DFT results

triclinic ordered Cs0.5K0.5TlO (space group P-1, #2) | PBEsol+D3(BJ) (remark: doubtful: it includes the strain energy of another functional's geometry) | KTlO–CsTlO mixing energy (C2/m endmembers as reference) 16.51 meV atom⁻¹